Calculated properties

1. interstitial hydrogen in an amorphous ZrO₂ stack between TiN(001) electrodes, d = 1.8 Å from the electrode's outermost plane, interface 1, 8.6×10¹³ cm^-2: DFT (r2SCAN) (remark: one site in one model; not checked against measurements) ΔEf at the gate-electrode Fermi level, H₂ molecules as reference -0.91 eV
2. interstitial O atom in a TiN(001)/amorphous SiO₂/TiN(001) structure with 1.7 O/nm² added, d = 1.8 Å from the electrode's outermost plane, interface 2, 8.6×10¹³ cm^-2: LAK (remark: one site in one model; not checked against measurements) ΔEf at the gate-electrode Fermi level, O₂ molecules as reference -4.32 eV
3. F on O's site in a stack of amorphous SiO2 between Mo(110) electrodes with 1.8 more O per nm², 4.6 Å from the electrode's outer plane at interface 1, in the amorphous SiO2, at a site bonded to 2 Si, 8.9×10¹³ per cm²: LAK (remark: one site in one model; includes another atom's leaving its site; includes a wider rearrangement of the stack; not checked against measurements) ΔEf at the gate-electrode Fermi level, F₂ and O₂ molecules as references 1.23 eV
4. interstitial oxygen in an amorphous HfO₂ stack between Ti₃AlC(001) electrodes, d = 1.8 Å from the electrode's outermost plane, interface 2, 7.2×10¹³ cm^-2: LAK (remark: one site in one model; not checked against measurements) ΔEf at the gate-electrode Fermi level, O₂ molecules as reference -5.45 eV
5. O vacancy in an W(110)/amorphous HfO₂/W(110) stack with 6.2 more O per nm², at interface 2, 1.4 Å away from the last atomic plane of the electrode, bonded to 1×Hf and 3×W, 8.8×10¹³ cm⁻²: LAK (remark: one site in one model; not checked against measurements) ΔEf at the gate-electrode Fermi level, O₂ molecules as reference 4.76 eV, reaction energy for O scavenging from this site by the electrode, interstitial incorporation in its interior (negative = exothermic) 5.24 eV, relocation energy of oxygen from this site to the nearest interface (negative if favorable) 0.49 eV
6. O on N's site in a stack of monoclinic HfO2(010) between TiN(001) electrodes, 4.2 Å inside the electrode from interface 2, at a site bonded to 6 Ti, 9.4×10¹³ per cm²: DFT (r2SCAN) (remark: one site in one model; not checked against measurements) ΔEf at the gate-electrode Fermi level, O₂ and N₂ molecules as references -1.75 eV
7. substitutional La_Al in the a-Al₂O₃-based stack between W(110) electrodes, O excess 6.2 nm⁻², within the amorphous Al₂O₃ layer, d = 9.5 Å from the electrode's outermost plane, interface 1, 5 O neighbours, 8.8×10¹³ cm^-2: hybrid DFT (HSE06) (remark: one site in one model; includes a wider rearrangement of the stack; a hybrid's energy for a metal is a doubtful reference; not checked against measurements) formation energy at the electrode's Fermi level (against double hcp La and fcc Al) -1.05 eV
8. oxygen vacancy in TaN(001)/a-HfO₂/TaN(001) stack with 4.8 extra O atoms per nm², within the amorphous HfO₂ layer, d = 8.1 Å from the electrode's outermost plane, interface 2, 3 Hf neighbours, 8.0×10¹³ cm^-2: hybrid DFT (HSE06) (remark: one site in one model; only metastable here; includes a wider rearrangement of the stack; not checked against measurements) ΔEf at the gate-electrode Fermi level, O₂ molecules as reference 5.68 eV, gettering energy of this site's O at pre-existing N vacancies in the electrode (negative = favorable) 4.14 eV, relocation energy of oxygen from this site to the nearest interface (negative if favorable) 3.15 eV
9. Mo on Al's site in a stack of amorphous Al2O3 between Mo(110) electrodes, 2.3 Å from the outermost electrode plane at interface 1, site bonded to 4 O, 8.9×10¹³ cm⁻²: DFT (r2SCAN) (remark: one site in one model; the defect moves or rebonds away from this site; includes another atom's leaving its site; includes a wider rearrangement of the stack; not checked against measurements) formation energy at the electrode's Fermi level (against bcc Mo and fcc Al) 2.61 eV
10. substitutional Al_Si in the a-SiO₂-based stack between W(110) electrodes, O excess 1.8 nm⁻², within the amorphous SiO₂ layer, d = 9.5 Å from the electrode's outermost plane, interface 1, 4 O neighbours, 8.8×10¹³ cm^-2: DFT (r2SCAN) (remark: one site in one model; a lone defect's would differ; not checked against measurements) formation energy at the electrode's Fermi level (against fcc Al and Si) 0.12 eV
11. interstitial O in a stack of amorphous SiO2 between Ru(0001) electrodes with 1.1 more O per nm², 3.5 Å inside the electrode from interface 1, 10.5×10¹³ per cm²: DFT (r2SCAN) (remark: one site in one model; not checked against measurements) ΔEf at the gate-electrode Fermi level, O₂ molecules as reference 0.95 eV
12. interstitial O atom in a TaN(001)/amorphous SiO₂/TaN(001) structure with 4.0 O/nm² added, d = 2.0 Å from the electrode's outermost plane, interface 1, 8.0×10¹³ cm^-2: DFT (r2SCAN) (remark: one site in one model; includes a wider rearrangement of the stack; not checked against measurements) ΔEf at the gate-electrode Fermi level, O₂ molecules as reference -3.70 eV
13. an O vacancy in a stack of amorphous ZrO2 between Pt(111) electrodes, 2.1 Å from the electrode's outer plane at interface 1, at a site bonded to 1 Pt + 3 Zr, 9.9×10¹³ per cm²: hybrid DFT (HSE06) (remark: one site in one model; includes a wider rearrangement of the stack; run without spin; not checked against measurements) ΔEf at the gate-electrode Fermi level, O₂ molecules as reference 1.54 eV, reaction energy for O scavenging from this site by the electrode, interstitial incorporation in its interior (negative = exothermic) 2.43 eV, relocation energy of oxygen from this site to the nearest interface (negative if favorable) 0.15 eV
14. V_N in an amorphous-Ta₂O₅ stack between TiN(001) electrodes, site in the electrode's interface layer (interface 1), CN(Ta) = 1, CN(Ti) = 5, 8.6×10¹³ cm⁻²: DFT (r2SCAN) (remark: one site in one model; not checked against measurements) ΔEf at the gate-electrode Fermi level, N₂ molecules as reference 3.49 eV
15. V_O in Pt(111)/a-HfO₂/Pt(111), within the amorphous HfO₂ layer, d = 9.4 Å from the electrode's outermost plane, interface 1, 4 Hf neighbours, 9.9×10¹³ cm^-2: LAK (remark: one site in one model; includes a wider rearrangement of the stack; a lone defect's would differ; run without spin; not checked against measurements) ΔEf at the gate-electrode Fermi level, O₂ molecules as reference 2.54 eV, reaction energy for O scavenging from this site by the electrode, interstitial incorporation in its interior (negative = exothermic) 3.50 eV
16. O_i in W(001)/o-Hf₀.₅Zr₀.₅O₂/W(001), 2.9 angstrom beneath interface no. 1 within the electrode, 7.5×10¹³ per square centimetre: DFT-PBEsol (remark: one site in one model; not checked against measurements) ΔEf at the gate-electrode Fermi level, O₂ molecules as reference -0.59 eV
17. an O vacancy in a stack of amorphous Al2O3 between Ru(0001) electrodes, 5.5 Å from the electrode's outer plane at interface 2, in the amorphous Al2O3, at a site bonded to 3 Al, 10.5×10¹³ per cm²: LAK (remark: one site in one model; includes a wider rearrangement of the stack; far spins add noise; not checked against measurements) ΔEf at the gate-electrode Fermi level, O₂ molecules as reference 5.34 eV, reaction energy for O scavenging from this site by the electrode, interstitial incorporation in its interior (negative = exothermic) 6.36 eV, relocation energy of oxygen from this site to the nearest interface (negative if favorable) 2.21 eV
18. oxygen vacancy in TaN(001)/a-Al₂O₃/TaN(001) stack with 4.8 extra O atoms per nm², at interface 1, 2.0 Å away from the last atomic plane of the electrode, bonded to 2×Al and 1×Ta, 8.0×10¹³ cm⁻²: hybrid DFT (HSE06) (remark: one site in one model; includes another atom's leaving its site; includes a wider rearrangement of the stack; not checked against measurements) ΔEf at the gate-electrode Fermi level, O₂ molecules as reference 4.93 eV, reaction energy for O scavenging from this site by the electrode, interstitial incorporation in its interior (negative = exothermic) 4.45 eV, relocation energy of oxygen from this site to the nearest interface (negative if favorable) 2.56 eV
19. Si on Ru's site in a stack of amorphous HfO2 between Ru(0001) electrodes, site in the electrode's interface layer (interface 1), CN(Hf) = 1, CN(Ru) = 9, 10.5×10¹³ cm⁻²: hybrid DFT (HSE06) (remark: one site in one model; run without spin; a hybrid's energy for a metal is a doubtful reference; not checked against measurements) formation energy with electrons exchanged at the electrode Fermi level and atoms exchanged with silicon and hcp ruthenium -1.72 eV
20. interstitial H in a stack of orthorhombic Hf0.5Zr0.5O2 between TiN(111) electrodes with 5.6 more O per nm², d = 2.2 Å from the electrode's outermost plane, interface 2, 6.3×10¹³ cm^-2: DFT-PBEsol (remark: one site in one model; not checked against measurements) ΔEf at the gate-electrode Fermi level, H₂ molecules as reference 0.37 eV
21. La on Hf's site in a stack of monoclinic HfO2(001) between TaC(001) electrodes, 2.6 Å from the electrode's outer plane at interface 1, at a site bonded to 1 C + 5 O, 7.5×10¹³ per cm²: LAK (remark: one site in one model; includes another atom's leaving its site; not checked against measurements) formation energy E_form at the metal electrode's Fermi level (chemical potentials from dhcp La and hcp Hf) -0.47 eV